First-principles data

[r2SCAN with HSE06's shift] amorphous B49Sr27Si24 oxide (remark: a learned potential made the glass): calculated Eg (Tauc) = 6.722 eV, refractive index at 633 nm = 1.576